First-principles data

## MoOI on Si-terminated tetragonal MoSi2(112)
rev-vdW-DF2 results
remark: this method missed its lab check on binding energies
harmonic ΔG_ads at 200 °C, 10 Pa: -4.40 eV
harmonic ΔG_ads at 300 °C, 10 Pa: -4.09 eV
harmonic ΔG_ads at 400 °C, 10 Pa: -3.79 eV

## C2H2 on Ru(0001)
rev-vdW-DF2 results
remark: this method missed its lab check on binding energies
harmonic ΔG_ads at 200 °C, 10 Pa: -2.00 eV
harmonic ΔG_ads at 300 °C, 10 Pa: -1.75 eV
harmonic ΔG_ads at 400 °C, 10 Pa: -1.49 eV

## AlBr on Mo(110)
optB88-vdW//rev-vdW-DF2 results
remark: the same calculation in rev-vdW-DF2 missed its lab check on binding energies; some starts fell apart, so it may be short-lived
harmonic ΔG_ads at 200 °C, 10 Pa: -1.50 eV
harmonic ΔG_ads at 300 °C, 10 Pa: -1.26 eV
harmonic ΔG_ads at 400 °C, 10 Pa: -1.03 eV

## CH3CCH adsorbed on Rh(211)
r2SCAN+rVV10//rev-vdW-DF2 results
remark: the same calculation in rev-vdW-DF2 missed its lab check on binding energies; the slab's lower magnetic state isn't used
harmonic ΔG_ads at 200 °C, 10 Pa: -2.15 eV
harmonic ΔG_ads at 300 °C, 10 Pa: -1.88 eV
harmonic ΔG_ads at 400 °C, 10 Pa: -1.61 eV

## SiF2I2 adsorbed on Si-terminated C54-TiSi2(111)
r2SCAN+rVV10//rev-vdW-DF2 results
remark: the same calculation in rev-vdW-DF2 missed its lab check on binding energies
harmonic ΔG_ads at 200 °C, 10 Pa: 0.84 eV
harmonic ΔG_ads at 300 °C, 10 Pa: 1.10 eV
harmonic ΔG_ads at 400 °C, 10 Pa: 1.36 eV